Simulation summary

We ran GGA-PBEsol on SrCaIr$_{2}$O$_{6}$ (space group Amm2, No. 38) (1/1 SL) and found that its density of states N(E) averaged over approximately E$_{F}$ ± 0.4 eV is 0.485 states/eV per atom.
We ran LDA on CdHgSeS (space group R3m) (1 + 1 superlattice) and found that its density of states N(E) averaged over approximately E$_{F}$ ± 0.4 eV is 0.415 states/eV per atom.
When NiAgIn4 (space group P4/mbm) (2 + 2 superlattice) is calculated with WC, the density of states N(E) averaged over approximately E$_{F}$ ± 0.4 eV is 0.436 states/eV per atom.
We ran LDA on YCu$_{2}$Ni$_{2}$In (space group Imm2, No. 44) (1/1 SL) and found that its density of states N(E) averaged over approximately E$_{F}$ ± 0.4 eV is 0.624 states/eV per atom.
We ran GGA-PBEsol on Ta$_{3}$Ti$_{3}$Ge$_{2}$ (space group R-3, No. 148) (2/2 SL) and found that its density of states N(E) averaged over approximately E$_{F}$ ± 0.4 eV is 1.197 states/eV per atom.
We ran SCAN+rVV10 on MgCu$_{2}$SnSe$_{4}$ (space group P-42m, No. 111) and found that its density of states N(E) averaged over approximately E$_{F}$ ± 0.4 eV is 0.233 states/eV per atom.
When Ta$_{4}$MoWFe$_{2}$ (space group P4/mmm, No. 123) (1/1 SL) is calculated with WC, the density of states N(E) averaged over approximately E$_{F}$ ± 0.4 eV is 0.720 states/eV per atom, the spin polarization near E$_{F}$ is 17.51 % and the largest single-site spin moment (m$_{max}$) is 0.886 μ_B.
We ran BLYP on LaCoSiP (space group P4/nmm) and found that its density of states N(E) averaged over approximately E$_{F}$ ± 0.4 eV is 0.548 states/eV per atom, its spin polarization near E$_{F}$ is 12.17 % and its largest single-site spin moment (m$_{max}$) is 0.379 μ_B.
We ran GGA-PBEsol on Hf$_{2}$Zr$_{2}$RuRh$_{3}$ (space group Cm, No. 8) (2/2 SL) and found that its density of states N(E) averaged over approximately E$_{F}$ ± 0.4 eV is 0.493 states/eV per atom.
When PbSeS (space group P4/mbm, No. 127) (1/1 SL) is calculated with GGA-PBEsol, the density of states N(E) averaged over approximately E$_{F}$ ± 0.4 eV is 0.086 states/eV per atom.
When Co4CuAg (space group P4/mmm) (1 + 1 superlattice) is calculated with r²SCAN, the density of states N(E) averaged over approximately E$_{F}$ ± 0.4 eV is 0.717 states/eV per atom, the spin polarization near E$_{F}$ is -64.72 % and the largest single-site spin moment (m$_{max}$) is 1.890 μ_B.
We ran BEEF-vdW on ZrTaSiGe3 (space group Pmm2) (2 + 2 superlattice) and found that its density of states N(E) averaged over approximately E$_{F}$ ± 0.4 eV is 0.527 states/eV per atom.
When NbPtSe$_{3}$Te (space group P3m1, No. 156) is calculated with M11-L, the density of states N(E) averaged over approximately E$_{F}$ ± 0.4 eV is 0.373 states/eV per atom.
When molybdenum ruthenium platinum silicide (Mo2RuPtSi2) (space group P21/c, No. 14) (2/2 superlattice) is calculated with HSE, the density of states N(E) averaged over approximately E$_{F}$ ± 0.4 eV is 0.471 states/eV per atom.
When Cr3Co (space group Pm-3n) is calculated with GGA-PBEsol, the density of states N(E) averaged over approximately E$_{F}$ ± 0.4 eV is 1.368 states/eV per atom, the spin polarization near E$_{F}$ is -1.60 % and the largest single-site spin moment (m$_{max}$) is 0.672 μ_B.
We ran r²SCAN on Ta$_{6}$WIr$_{5}$ (space group Cmmm, No. 65) and found that its density of states N(E) averaged over approximately E$_{F}$ ± 0.4 eV is 0.856 states/eV per atom.
When NbAlCo$_{4}$ (space group F-43m, No. 216) (1/1 SL) is calculated with GGA-PBEsol, the density of states N(E) averaged over approximately E$_{F}$ ± 0.4 eV is 1.240 states/eV per atom.
We ran rVV10 on ordered MnAl$_{0.5}$In$_{0.5}$ (space group P4/mmm, No. 123) and found that its density of states N(E) averaged over approximately E$_{F}$ ± 0.4 eV is 0.622 states/eV per atom, its spin polarization near E$_{F}$ is -36.98 %, its largest single-site spin moment (m$_{max}$) is 2.660 μ_B, its magnetocrystalline anisotropy per atom (positive favours an easy axis over an easy plane) is 0.246 meV per atom, its magnetocrystalline anisotropy energy per unit volume (positive values favor an easy axis) is 2.571 MJ/m³ and its local orbital moment on the most magnetic species is 0.022 μ_B.
We ran v2-sregTM on Ru$_{6}$Al$_{5}$Ge (space group Cmmm, No. 65) and found that its density of states N(E) averaged over approximately E$_{F}$ ± 0.4 eV is 0.677 states/eV per atom.
When Ba$_{8}$PbGeP$_{2}$ (space group P4/mmm, No. 123) (2/2 SL) is calculated with HSE, the density of states N(E) averaged over approximately E$_{F}$ ± 0.4 eV is 0.459 states/eV per atom.
When YGaSi$_{2}$ (space group P4/mmm, No. 123) is calculated with HSE, the density of states N(E) averaged over approximately E$_{F}$ ± 0.4 eV is 0.330 states/eV per atom, the G$_{Hill}$ is 41.77 GPa, the isotropic Young's modulus in the Voigt–Reuss–Hill (VRH) scheme is 107.5 GPa, the elastic stiffness constant C$_{11}$ is 127.6 GPa, the elastic stiffness constant C$_{12}$ is 58.44 GPa and the elastic stiffness constant C$_{13}$ is 66.04 GPa.
When Rh$_{2}$CoAl$_{3}$ (space group Cmmm, No. 65) is calculated with r²SCAN, the density of states N(E) averaged over approximately E$_{F}$ ± 0.4 eV is 0.370 states/eV per atom.
When Nb2B3 (space group Cmcm) is calculated with GGA-PBEsol, the density of states N(E) averaged over approximately E$_{F}$ ± 0.4 eV is 0.280 states/eV per atom.
We ran GGA-PBEsol on Fe$_{2}$CoNi$_{2}$Ir$_{7}$ (space group Cmm2, No. 35) (2/2 SL) and found that its density of states N(E) averaged over approximately E$_{F}$ ± 0.4 eV is 1.215 states/eV per atom, its spin polarization near E$_{F}$ is 0.69 % and its largest single-site spin moment (m$_{max}$) is 2.310 μ_B.
We ran BLYP on LiPd$_{2}$ (space group Fd-3m, No. 227) and found that its density of states N(E) averaged over approximately E$_{F}$ ± 0.4 eV is 0.522 states/eV per atom.
We ran r²SCAN on HfTiO (space group P2/c, No. 13) (2/2 SL) and found that its density of states N(E) averaged over approximately E$_{F}$ ± 0.4 eV is 0.311 states/eV per atom.
We ran GGA-PBEsol on HfZrInN (space group P2/c, No. 13) (2/2 SL) and found that its density of states N(E) averaged over approximately E$_{F}$ ± 0.4 eV is 0.391 states/eV per atom.
We ran vdW-DF2 on CrMoP2 (space group P-6m2) (2 + 2 superlattice) and found that its density of states N(E) averaged over approximately E$_{F}$ ± 0.4 eV is 0.561 states/eV per atom.
We ran rSCAN on VW$_{3}$ (space group Immm, No. 71) and found that its density of states N(E) averaged over approximately E$_{F}$ ± 0.4 eV is 0.437 states/eV per atom.
When HfFeAg$_{4}$ (space group F-43m, No. 216) is calculated with GGA-PBEsol, the density of states N(E) averaged over approximately E$_{F}$ ± 0.4 eV is 1.163 states/eV per atom, the spin polarization near E$_{F}$ is -57.42 %, the Γ-point frequency of the computational cell's topmost phonon branch is 316.2 1/cm and the largest single-site spin moment (m$_{max}$) is 2.868 μ_B.
We ran r2SCAN+SOC on Ba2PtAu (space group R3m) and found that its density of states N(E) averaged over approximately E$_{F}$ ± 0.4 eV is 0.679 states/eV per atom.
When Am$_{2}$O$_{2}$BrCl (space group P2$_{1}$/m, No. 11) (2/2 SL) is calculated with r²SCAN (remark: doubtful), the density of states N(E) averaged over approximately E$_{F}$ ± 0.4 eV is 0.777 states/eV per atom and the spin polarization near E$_{F}$ is 100 %.